{"compound": "amorphous In-Ga-Zn oxide (In:Ga:Zn = 2:1:3)", "system": "Zn atom (bonded to 3 O and 1 H; to 4 O without the defect; 1.84 Å from the defect) at an O vacancy holding one H (charge -1; as H on metal; the missing O was bonded to 2 In and 2 Zn; nearest metals Zn at 1.7 Å, In at 1.8 Å, Zn at 2.0 Å, In at 2.4 Å and In at 3.5 Å)", "method": "r2SCAN", "remark": "such values missed their lab check; a learned potential made the glass; it may ionize in a larger cell; metals trap two of the electrons, and in HSE06 such forms are almost never as stable as charge +1", "quadrupole coupling C_Q of ⁶⁷Zn [MHz]": 34.3, "field-gradient asymmetry η": 0.76}
{"compound": "single Mg adatom on hydroxylated monoclinic HfO2(-111), with 2.3 terminal OH and 2.3 bridging OH per nm²", "system": "unreacted with the surface", "method": "PBEsol", "remark": "the same calculation in r2SCAN+rVV10 missed its lab check", "binding energy against the free atom (positive if bound) [eV]": 0.65}